## Si(100)-(2×1), with one H on each dimer atom, band of the antisymmetric C-H stretch of CH3 bonded to C (2 modes per cell) at the reacting site after the step Si-H* + Si(nPr)(OMe)3 → Si-Si(nPr)(OMe)2* + MeOH, 1.2 nm² cell
PBEsol results
remark: the product may have lower forms
mean harmonic wavenumber weighted by IR intensity: 3019 cm^-1

## amorphous SiO2 with 4.1 OH per nm², band of the O-H stretch of hydrogen-bonded OH bonded to Hf and Si (one mode per cell) at the reacting site after the step O-H* + HfCl4 → O-HfCl3* + HCl, 1.5 nm² cell
rev-vdW-DF2 results
remark: such values missed their lab check in r2SCAN+rVV10; one small patch, and a learned potential made the glass; the product may have lower forms
harm. freq.: 3305 cm^-1